DFT results

## NiIr2Ge4 (space group C2/m)
r²SCAN results
electric field gradient Vzz at Ir: 14.1 ×10²¹ V/m²
Ir-site field-gradient asymmetry parameter: 0.52

## tetragonal Au1 Pd1 Pt1 V1 (space group #99)
r²SCAN results
electric field gradient Vzz at Pt: 8.80 ×10²¹ V/m²
Pt-site field-gradient asymmetry parameter: 0.50
electric field gradient Vzz at Au: 6.55 ×10²¹ V/m²
Au-site field-gradient asymmetry parameter: 0.17